{"formula": "hexagonal W2AlC", "sg": "P63/mmc", "case": "-0.75% biaxial strain in the (10-10) plane", "xc": "HSE", "theoretical band gap [eV]": 0.00}
{"formula": "tetragonal Cu2CdSnTe4", "sg": "I-42m", "case": "+1.5% uniaxial strain along [100]", "xc": "HSE", "theoretical band gap [eV]": 0.70}
{"formula": "trigonal PbRuTeO6", "sg": "P312", "case": "at 10 GPa", "xc": "HSE", "theoretical band gap [eV]": 1.67}
{"formula": "rhombohedral barium metatitanate", "case": "-2.4% uniaxial strain along [1-100], other dimensions held", "xc": "HSE", "theoretical band gap [eV]": 3.61, "observed": "unstrained BaTiO3 (P4mm): band gap 3.25 eV"}
{"formula": "rhombohedral Hf2B", "sg": "R-3m", "xc": "r²SCAN", "theoretical band gap [eV]": 0.00}
{"formula": "monoclinic Cu2In2SO3", "sg": "Cm", "xc": "DD-r2SCANH", "remark": "doubtful: the cells may differ in a second way, such as a distortion that only some of them made, so their differences needn't come from the stated change", "theoretical band gap [eV]": 1.54}
{"formula": "monoclinic CsClF2", "sg": "C2/m", "xc": "r²SCAN", "theoretical band gap [eV]": 4.17}
{"formula": "TiHfGe", "sg": "P4/nmm", "xc": "r2SCAN+rVV10", "theoretical band gap [eV]": 0.00}
{"formula": "hexagonal YAgAs", "sg": "P-6m2", "xc": "TM", "theoretical band gap [eV]": 0.00}
{"formula": "orthorhombic In2Al2N3As", "sg": "Cmm2", "case": "at 4.5 GPa", "xc": "HSE", "theoretical band gap [eV]": 0.00}
{"formula": "monoclinic Te3SeO8", "sg": "C2", "case": "at 4 GPa", "xc": "MN15-L", "theoretical band gap [eV]": 3.68}
{"formula": "monoclinic RbCdIrBr4Cl2", "sg": "C2", "xc": "ωB97X", "theoretical band gap [eV]": 8.38}